formula & symmetry & case & method & remark & result \\
\hline
Ta$_{2}$Rh$_{2}$In & - & (001)-cut slab, slab thickness of about 8 Å, indexed in the ordered cell, Ta atoms nearest the surface replaced with Mo & r2SCAN & - & DOS near E$_{F}$ (about ±0.2 eV) 1.357 states/eV per atom \\
ε-indium(II) selenide & - & 2D form, 3 layers thick & optB88-vdW & - & CBM effective mass 0.14 m_e \\
delafossite silver indium oxide & - & $\mathrm{Nb_{Ag}}$ defect, 1 of 7 replaced & PBEsol+SOC & doubtful: the moment doesn't fit the electron count, so bands are partly filled on this k-mesh & total spin moment m$_{s}$ of the cell 2.646 μ_B; highest spin moment of any atom 1.419 μ_B; magnitude of the largest atomic orbital magnetic moment 0.016 μ_B \\
monoclinic Sc$_{2}$BiSbTe$_{6}$ & Cm & - & PET-OMAD-S+D3(BJ) (machine-learned potential) & - & G$_{H}$ 25.21 GPa; aggregate Young's modulus Y (VRH) 63.47 GPa; VRH Poisson's ratio 0.259 \\